Relaxed structures from a DFT study of the asymmetric 12.7° tilt grain boundary about [110], (-6 6 7)/(-7 7 5) in CsCl-type NiAl

They can include metastable forms and reference structures, such as a clean host or a free molecule. Learned potentials proposed many of the starting structures, and made any amorphous part.

A form of the boundary (266 Al and 266 Ni atoms), relaxed in r2SCAN:
532
Lattice="4.05 0 -0.0013 2.025 22.3665 0.0026 0.0241 3.6274 69.4336" pbc="T T T"
Ni 0 0 0
Ni 2.025 3.497 0.146
Al 2.025 12.952 0.188
Ni 4.05 7.005 0.389
Al 4.05 16.472 0.529
Al 2.025 19.975 0.732
Ni 2.025 10.538 0.756
Al 2.025 1.105 0.871
Al 4.05 4.609 1.039
Ni 4.05 14.071 1.138
Al 2.025 8.127 1.33
Ni 2.025 17.587 1.443
Ni 4.05 21.081 1.611
Ni 4.05 2.213 1.747
Al 4.05 11.661 1.7
Ni 2.025 5.72 1.937
Al 2.025 15.188 2.082
Ni 4.05 9.251 2.271
Al 4.05 18.691 2.334
Al 2.025 22.184 2.481
Al 2.025 3.321 2.618
Ni 2.025 12.78 2.648
Al 4.05 6.84 2.856
Ni 4.05 16.306 3.018
Al 2.025 10.369 3.212
Ni 2.025 19.796 3.222
Ni 2.025 0.925 3.349
Ni 4.05 4.427 3.499
Al 4.05 13.906 3.607
Ni 2.025 7.959 3.791
Al 2.026 17.41 3.931
Al 4.051 20.899 4.098
Al 4.05 2.028 4.216
Ni 4.05 11.489 4.153
Al 2.025 5.549 4.393
Ni 2.025 15.027 4.576
Al 4.05 9.076 4.73
Ni 4.051 18.521 4.833
Ni 2.026 22.005 4.965
Ni 2.025 3.136 5.076
Al 2.025 12.618 5.104
Ni 4.05 6.659 5.302
Al 4.05 16.135 5.517
Ni 2.025 10.199 5.663
Al 2.026 19.619 5.719
Al 2.026 0.738 5.827
Al 4.05 4.256 5.951
Ni 4.05 13.736 6.082
Al 2.026 7.789 6.246
Ni 2.026 17.25 6.445
Al 4.05 11.324 6.605
Ni 4.051 20.722 6.6
Ni 4.051 1.852 6.681
Ni 2.026 5.367 6.823
Al 2.025 14.865 7.071
Ni 4.051 8.92 7.189
Al 4.051 18.343 7.349
Al 2.026 2.96 7.527
Ni 2.026 12.44 7.543
Al 2.026 21.819 7.456
Al 4.051 6.506 7.741
Al 2.026 10.033 8.117
Ni 4.05 15.983 8.057
Ni 2.026 19.443 8.24
Ni 2.026 0.562 8.304
Ni 4.051 4.073 8.379
Al 4.05 13.587 8.542
Ni 2.025 7.635 8.702
Ni 4.051 11.159 9.047
Al 2.025 17.078 8.985
Al 4.051 1.664 9.142
Al 4.051 20.541 9.107
Al 2.026 5.211 9.239
Al 4.051 8.744 9.65
Ni 2.025 14.717 9.613
Ni 4.05 18.18 9.896
Ni 2.026 2.78 9.958
Al 2.025 12.284 9.973
Ni 2.026 21.644 9.96
Ni 4.05 6.318 10.15
Ni 2.026 9.868 10.571
Al 4.05 15.815 10.615
Al 4.051 3.909 10.796
Al 2.025 19.268 10.783
Al 4.05 22.757 10.786
Ni 4.051 13.384 10.969
Al 2.025 7.474 11.148
Al 4.051 10.973 11.499
Ni 4.05 1.522 11.6
Ni 2.026 5.025 11.607
Ni 2.025 16.92 11.59
Ni 4.05 20.385 11.634
Al 2.025 14.559 12.139
Ni 4.05 8.613 12.155
Ni 2.026 12.081 12.339
Al 2.026 2.643 12.398
Al 4.05 6.203 12.522
Al 4.05 18 12.496
Al 2.025 21.507 12.463
Al 2.025 9.703 13.058
Ni 4.051 3.786 13.19
Ni 2.025 19.14 13.334
Ni 4.051 22.656 13.274
Al 4.05 13.235 13.377
Ni 4.05 15.664 13.367
Ni 2.025 7.367 13.641
Al 2.026 4.932 13.977
Ni 4.051 10.799 13.968
Al 4.051 1.432 14.059
Al 4.05 20.276 14.169
Al 2.025 16.774 14.251
Al 4.05 8.43 14.658
Al 2.026 11.916 14.714
Ni 2.026 14.376 14.706
Ni 2.026 2.586 14.833
Ni 4.051 6.005 14.805
Ni 2.026 21.454 14.96
Ni 4.05 17.887 15.141
Al 4.051 3.762 15.616
Ni 2.026 9.562 15.608
Ni 4.052 12.96 15.677
Al 4.05 22.656 15.746
Al 2.025 19.145 15.896
Al 2.026 7.209 16.135
Al 4.05 15.438 16.124
Ni 2.026 4.854 16.293
Al 4.05 10.713 16.404
Ni 4.05 1.487 16.518
Ni 4.05 20.367 16.687
Ni 2.025 16.854 16.902
Ni 4.051 6.252 17.075
Al 2.025 12.416 17.22
Al 2.026 2.717 17.275
Al 2.025 21.62 17.458
Al 4.05 18.119 17.677
Al 4.05 8.506 17.804
Ni 4.051 4.01 17.989
Ni 4.05 13.542 18.005
Ni 2.025 10.055 18.23
Ni 4.05 22.873 18.221
Al 2.024 14.824 18.352
Ni 2.025 19.398 18.436
Al 2.025 5.43 18.54
Ni 4.049 16.02 18.891
Al 4.05 1.808 18.954
Al 4.05 11.3 19.059
Al 4.05 20.664 19.199
Ni 4.049 6.6 19.386
Ni 2.025 12.617 19.635
Al 2.024 17.251 19.592
Ni 2.025 3.142 19.655
Al 2.024 7.91 19.698
Ni 2.025 21.967 19.942
Ni 4.05 9.147 20.237
Ni 4.049 18.474 20.234
Al 4.05 4.399 20.342
Al 4.05 13.88 20.325
Al 4.05 23.259 20.665
Al 2.025 10.422 20.839
Ni 2.025 15.124 20.912
Ni 2.025 5.735 20.96
Al 2.024 19.758 20.977
Ni 4.049 2.182 21.377
Ni 4.05 11.674 21.475
Al 4.05 16.374 21.485
Al 4.05 7.006 21.643
Ni 4.05 21.043 21.682
Al 2.025 3.491 22.061
Al 2.025 12.943 22.118
Ni 2.025 17.606 22.148
Ni 2.025 8.28 22.164
Al 2.025 22.331 22.407
Ni 4.05 4.787 22.723
Al 4.05 9.536 22.724
Ni 4.05 14.217 22.759
Al 4.05 18.875 22.799
Ni 2.024 1.27 23.114
Ni 2.025 10.776 23.348
Al 2.025 6.067 23.368
Al 2.025 15.469 23.377
Ni 2.025 20.136 23.477
Al 4.05 2.561 23.804
Ni 4.05 7.36 24.009
Al 4.05 12.044 23.956
Ni 4.05 16.725 24.003
Al 4.05 21.423 24.174
Ni 2.025 3.852 24.481
Al 2.025 8.617 24.588
Ni 2.025 13.304 24.582
Al 2.025 17.986 24.651
Ni 2.025 22.713 24.866
Al 4.05 5.138 25.137
Ni 4.05 9.878 25.192
Al 4.05 14.564 25.224
Ni 4.05 19.243 25.302
Al 2.025 1.635 25.559
Ni 2.025 6.428 25.777
Al 2.025 11.14 25.806
Ni 2.025 15.826 25.852
Al 2.025 20.523 25.974
Ni 4.05 2.926 26.243
Al 4.05 7.693 26.417
Ni 4.05 12.392 26.422
Al 4.05 17.087 26.491
Ni 4.05 21.8 26.646
Al 2.025 4.213 26.906
Ni 2.025 8.969 27.024
Al 2.025 13.658 27.056
Ni 2.025 18.349 27.135
Al 2.025 23.084 27.331
Ni 4.05 5.494 27.565
Al 4.05 10.225 27.645
Ni 4.05 14.917 27.689
Al 4.05 19.623 27.79
Ni 2.025 2.009 28.008
Al 2.025 6.77 28.206
Ni 2.026 11.484 28.266
Al 2.025 16.183 28.325
Ni 2.025 20.894 28.45
Al 4.05 3.287 28.683
Ni 4.05 8.044 28.848
Al 4.051 12.749 28.888
Ni 4.05 17.45 28.963
Al 4.05 22.175 29.121
Ni 2.025 4.57 29.346
Al 2.025 9.309 29.468
Ni 2.026 14.009 29.519
Al 2.025 18.719 29.61
Ni 2.026 23.455 29.791
Al 4.05 5.846 29.999
Ni 4.05 10.575 30.096
Al 4.051 15.278 30.152
Ni 4.051 19.988 30.263
Al 2.026 2.367 30.465
Ni 2.025 7.122 30.647
Al 2.026 11.839 30.721
Ni 2.026 16.543 30.789
Al 2.026 21.266 30.921
Ni 4.051 3.65 31.131
Al 4.051 8.393 31.284
Ni 4.051 13.103 31.346
Al 4.051 17.812 31.43
Ni 4.051 22.54 31.588
Al 2.026 4.925 31.792
Ni 2.026 9.663 31.917
Al 2.026 14.369 31.977
Ni 2.026 19.081 32.075
Al 2.026 23.82 32.254
Ni 4.051 6.205 32.443
Al 4.051 10.928 32.547
Ni 4.051 15.633 32.612
Al 4.051 20.355 32.729
Ni 2.026 2.734 32.924
Al 2.026 7.475 33.092
Ni 2.026 12.193 33.176
Al 2.026 16.903 33.248
Ni 2.026 21.629 33.385
Al 4.051 4.01 33.587
Ni 4.051 8.748 33.733
Al 4.051 13.457 33.803
Ni 4.051 18.171 33.888
Al 4.051 22.907 34.051
Ni 2.026 5.288 34.246
Al 2.026 10.014 34.367
Ni 2.026 14.723 34.431
Al 2.026 19.444 34.536
Ni 4.051 1.819 34.715
Al 4.051 6.56 34.897
Ni 4.051 11.281 35.002
Al 4.051 15.99 35.067
Ni 4.051 20.716 35.187
Al 2.026 3.097 35.383
Ni 2.026 7.833 35.545
Al 2.027 12.547 35.63
Ni 2.027 17.256 35.7
Al 2.027 21.993 35.846
Ni 4.052 4.375 36.048
Al 4.052 9.101 36.185
Ni 4.052 13.811 36.257
Al 4.052 18.528 36.342
Ni 4.052 23.27 36.509
Al 2.027 5.649 36.704
Ni 2.027 10.371 36.821
Al 2.027 15.076 36.887
Ni 2.027 19.799 36.99
Al 4.052 2.184 37.179
Ni 4.052 6.923 37.358
Al 4.052 11.635 37.456
Ni 4.052 16.341 37.516
Al 4.052 21.079 37.641
Ni 2.027 3.464 37.845
Al 2.027 8.192 38.003
Ni 2.027 12.901 38.087
Al 2.027 17.611 38.149
Ni 2.027 22.354 38.302
Al 4.052 4.738 38.512
Ni 4.052 9.461 38.644
Al 4.052 14.165 38.712
Ni 4.052 18.882 38.786
Al 4.052 23.637 38.968
Ni 2.027 6.016 39.17
Al 2.027 10.726 39.281
Ni 2.027 15.429 39.337
Al 2.027 20.158 39.434
Ni 4.052 2.549 39.642
Al 4.052 7.285 39.823
Ni 4.052 11.995 39.914
Al 4.053 16.695 39.965
Ni 4.052 21.434 40.087
Al 2.027 3.829 40.312
Ni 2.027 8.554 40.47
Al 2.027 13.255 40.545
Ni 2.028 17.96 40.585
Al 2.027 22.717 40.75
Ni 4.052 5.11 40.984
Al 4.052 9.821 41.108
Ni 4.052 14.52 41.167
Al 4.053 19.234 41.227
Ni 4.053 23.995 41.425
Al 2.028 6.381 41.643
Ni 2.027 11.087 41.744
Al 2.027 15.779 41.788
Ni 2.028 20.51 41.869
Al 4.053 2.92 42.102
Ni 4.053 7.654 42.298
Al 4.052 12.346 42.377
Ni 4.053 17.035 42.409
Al 4.053 21.791 42.527
Ni 2.028 4.204 42.787
Al 2.028 8.917 42.942
Ni 2.027 13.612 43.011
Al 2.028 18.311 43.016
Ni 2.028 23.078 43.19
Al 4.053 5.481 43.459
Ni 4.053 10.178 43.581
Al 4.053 14.864 43.627
Ni 4.053 19.576 43.656
Al 4.053 24.369 43.874
Ni 2.028 6.761 44.131
Al 2.028 11.44 44.209
Ni 2.028 16.126 44.241
Al 2.028 20.866 44.297
Ni 4.053 3.291 44.567
Al 4.053 8.018 44.782
Al 4.053 17.387 44.845
Ni 4.053 12.7 44.851
Ni 4.053 22.152 44.952
Al 2.028 4.581 45.26
Ni 2.028 9.279 45.43
Ni 2.028 18.644 45.424
Al 2.028 13.96 45.477
Al 2.028 23.443 45.629
Ni 4.053 5.868 45.956
Al 4.053 10.535 46.056
Ni 4.053 15.228 46.085
Al 4.053 19.937 46.066
Ni 4.053 24.734 46.319
Al 2.028 7.129 46.634
Ni 2.028 11.787 46.674
Al 2.028 16.468 46.709
Ni 2.028 21.217 46.71
Al 4.053 3.673 47.026
Ni 4.053 8.398 47.285
Al 4.053 13.061 47.315
Ni 4.053 17.724 47.269
Al 4.053 22.513 47.372
Ni 2.028 4.961 47.751
Al 2.028 18.998 47.791
Al 2.028 9.63 47.948
Ni 2.028 14.329 47.958
Ni 2.028 23.822 48.056
Al 4.053 6.246 48.456
Ni 4.053 10.88 48.521
Ni 4.053 20.269 48.473
Al 4.053 15.582 48.594
Al 2.028 2.745 48.768
Al 2.028 12.124 49.108
Al 2.028 21.605 49.092
Ni 2.028 7.53 49.199
Ni 2.028 16.857 49.196
Ni 4.053 4.037 49.491
Al 4.053 18.094 49.735
Al 4.053 8.753 49.841
Ni 4.053 13.387 49.798
Ni 4.053 22.862 49.778
Ni 2.029 19.404 50.047
Al 2.028 5.34 50.234
Al 2.028 14.704 50.374
Ni 2.029 9.984 50.542
Al 2.027 24.196 50.479
Al 4.053 20.574 50.893
Ni 4.053 6.606 50.997
Al 4.053 11.18 51.081
Ni 2.027 3.131 51.212
Ni 4.053 15.949 51.203
Ni 2.028 12.462 51.428
Ni 2.027 21.994 51.444
Al 2.027 17.498 51.629
Al 2.028 7.885 51.756
Al 4.052 4.384 51.975
Al 4.052 13.588 52.213
Al 4.052 23.287 52.158
Ni 2.027 19.752 52.358
Ni 4.052 9.15 52.531
Ni 2.027 5.637 52.746
Ni 2.027 24.517 52.915
Al 2.028 15.291 53.029
Ni 4.052 21.15 53.14
Al 2.028 10.566 53.309
Al 4.052 18.795 53.299
Al 4.053 6.859 53.537
Al 2.027 3.348 53.687
Ni 2.026 13.044 53.756
Ni 4.052 16.442 53.825
Al 2.027 22.242 53.817
Ni 2.028 8.117 54.293
Ni 4.052 4.55 54.473
Ni 2.027 19.999 54.628
Ni 4.052 23.418 54.6
Ni 4.052 11.628 54.727
Al 4.052 14.088 54.719
Al 2.028 17.574 54.775
Al 4.053 9.23 55.182
Al 2.027 5.728 55.264
Al 2.027 24.572 55.374
Ni 2.027 15.205 55.465
Al 4.052 21.072 55.456
Ni 4.052 18.637 55.792
Ni 4.053 6.864 56.099
Ni 2.028 10.34 56.066
Al 2.027 12.769 56.057
Ni 2.027 3.348 56.159
Ni 2.027 22.218 56.243
Al 4.053 16.301 56.375
Al 2.028 8.004 56.937
Al 2.027 19.801 56.911
Al 4.052 4.497 56.97
Al 4.052 23.361 57.035
Ni 4.052 13.923 57.094
Al 4.052 11.445 57.294
Ni 2.028 17.391 57.278
Ni 2.027 5.619 57.799
Ni 4.053 9.083 57.843
Ni 4.052 20.979 57.826
Ni 2.027 24.482 57.833
Al 2.027 15.031 57.934
Al 4.052 18.53 58.285
Ni 2.027 12.62 58.464
Al 2.027 3.247 58.647
Al 2.027 22.095 58.637
Al 4.052 6.736 58.65
Al 2.028 10.189 58.818
Ni 4.052 16.136 58.862
Ni 2.027 19.686 59.283
Ni 4.052 4.36 59.473
Ni 2.027 7.824 59.537
Al 4.052 13.72 59.46
Ni 4.052 23.224 59.475
Ni 4.053 11.287 59.82
Al 2.027 17.26 59.783
Al 4.052 20.793 60.194
Al 2.027 5.463 60.326
Al 2.027 24.34 60.291
Al 4.052 8.926 60.448
Ni 2.027 14.845 60.386
Ni 4.052 18.369 60.731
Al 2.027 12.417 60.891
Ni 2.027 21.931 61.054
Ni 4.052 25.442 61.129
Ni 4.052 6.561 61.193
Al 4.052 15.971 61.316
Ni 2.028 10.021 61.377
Al 2.027 19.498 61.692
Ni 4.052 13.564 61.89
Al 4.052 23.044 61.906
Al 4.052 4.184 61.977
Al 2.027 7.661 62.084
Ni 2.027 17.084 62.244
Al 4.052 11.139 62.362
Ni 4.052 20.637 62.61
Ni 2.027 5.282 62.833
Al 2.027 14.68 62.828
Ni 2.027 24.152 62.753
Ni 4.052 8.754 62.988
Al 4.052 18.215 63.187
Ni 2.027 12.268 63.351
Al 2.027 21.748 63.482
Al 4.052 25.266 63.607
Al 4.052 6.385 63.714
Ni 4.052 15.805 63.77
Al 2.027 9.869 63.917
Ni 2.027 19.345 64.132
Al 4.052 13.386 64.329
Ni 4.052 22.868 64.357
Ni 4.052 3.999 64.468
Ni 2.027 7.483 64.6
Al 2.027 16.928 64.703
Ni 4.052 10.977 64.858
Al 4.052 20.455 65.04
Al 2.027 23.976 65.217
Al 2.027 5.105 65.335
Ni 2.027 14.515 65.28
Al 4.052 8.594 65.503
Ni 4.053 18.045 65.643
Al 2.027 12.098 65.826
Ni 2.028 21.577 65.934
Ni 4.052 25.079 66.084
Ni 4.052 6.208 66.212
Al 4.052 15.635 66.222
Ni 2.027 9.698 66.415
Al 2.027 19.164 66.577
Ni 4.052 13.224 66.785
Al 4.053 22.683 66.815
Al 4.052 3.82 66.952
Al 2.027 7.313 67.099
Ni 2.028 16.753 67.162
Al 4.052 10.816 67.351
Ni 4.053 20.284 67.496
Al 2.027 14.343 67.733
Ni 2.028 23.791 67.686
Ni 2.027 4.923 67.823
Ni 4.053 8.417 67.99
Al 4.052 17.877 68.103
Ni 2.028 11.933 68.295
Al 2.028 21.395 68.394
Al 4.053 24.899 68.562
Al 4.053 6.029 68.701
Ni 4.052 15.466 68.677
Al 2.028 9.532 68.904
Ni 2.028 18.999 69.044
Al 4.053 13.052 69.245
Ni 4.053 22.507 69.288
